Computed values

monoclinic Y₂Mo₂Ge₂C (space group C2/m)
functional: DFT-r2SCAN
formation energy per atom: -0.67 eV atom⁻¹

AgP3O8 (space group C2/m)
functional: mBEEF
remark: doubtful: it includes the strain energy of another functional's geometry
formation energy per atom: -2.04 eV atom⁻¹

monoclinic Hf₂ZrNiPd₃As₄ (space group Cm)
functional: DFT-PBEsol
formation energy per atom: -0.70 eV atom⁻¹

Rb2RuI6 (space group Fm-3m)
functional: OFR2
remark: doubtful: it includes the strain energy of another functional's geometry
formation energy per atom: -0.95 eV atom⁻¹

orthorhombic Sr₂Ga₃ (space group Cmcm)
functional: DFT-PBEsol
formation energy per atom: -0.48 eV atom⁻¹

monoclinic BiSb₂As₅Te₆ (space group Pm)
functional: revTPSS
remark: doubtful: it includes the strain energy of another functional's geometry
formation energy per atom: -0.01 eV atom⁻¹

monoclinic InGa₃Te₂Se₂ (space group Cm)
functional: r2SCAN+D3(BJ)
formation energy per atom: -0.49 eV atom⁻¹

WIr2Co (space group Ama2)
functional: MACE-MPA-0 (machine-learned potential)
formation energy per atom: -0.25 eV atom⁻¹

monoclinic Sr₆Si₂SO (space group C2/m)
functional: DFT-r2SCAN
formation energy per atom: -1.29 eV atom⁻¹

monoclinic MgHgO₂ (space group C2/c)
functional: DFT-HSE06
formation energy per atom: -1.47 eV atom⁻¹

BiInSe3 (space group Pnma)
functional: DFT-r2SCAN
formation energy per atom: -0.55 eV atom⁻¹

orthorhombic ZrMoGe (space group Pnma)
functional: SCAN+rVV10
remark: doubtful: it includes the strain energy of another functional's geometry
formation energy per atom: -0.71 eV atom⁻¹

triclinic Pb₂Sn₄Zn₂SeS₇ (space group P1)
functional: BEEF-vdW
remark: doubtful: it includes the strain energy of another functional's geometry
formation energy per atom: -0.55 eV atom⁻¹

Rb2LiRhH6 (space group P-3m1)
functional: DFT (LDA)
remark: doubtful: it includes the strain energy of another functional's geometry
formation energy per atom: -0.52 eV atom⁻¹

orthorhombic Al₅NP₄ (space group Imm2)
functional: DFT-r2SCAN
formation energy per atom: -0.79 eV atom⁻¹

rhombohedral LaFe₂Si (space group R3m)
functional: DFT (LDA)
remark: doubtful: it includes the strain energy of another functional's geometry
formation energy per atom: -0.32 eV atom⁻¹

trigonal Rb₂KRhCl₆ (space group P-3m1)
functional: DFT-HSE06
formation energy per atom: -1.63 eV atom⁻¹

orthorhombic K₂Li₂SnTe₄ (space group Fmm2)
functional: DFT-PBEsol
formation energy per atom: -0.77 eV atom⁻¹

trigonal Hf₂Zr₃N₄ (space group P-3m1)
functional: DFT (LDA)
remark: doubtful: it includes the strain energy of another functional's geometry
formation energy per atom: -2.14 eV atom⁻¹

Ag2ZnAsSe2S2 (space group C2)
functional: DFT-r2SCAN
formation energy per atom: -0.24 eV atom⁻¹

orthorhombic HfCrAl₄ (space group Pmma)
functional: DFT-HSE06
remark: doubtful: it includes the strain energy of another functional's geometry
formation energy per atom: -0.06 eV atom⁻¹

monoclinic W₄MoS₆Te₄ (space group Cm), two-dimensional crystal, 1 layer
functional: MS0
remark: doubtful: it includes the strain energy of another functional's geometry
formation energy per atom: -0.49 eV atom⁻¹

SnSiO4 (space group P63)
functional: r2SCAN-L
formation energy per atom: -2.08 eV atom⁻¹

orthorhombic CoB (space group Pnma)
functional: r2SCAN+rVV10
formation energy per atom: -0.31 eV atom⁻¹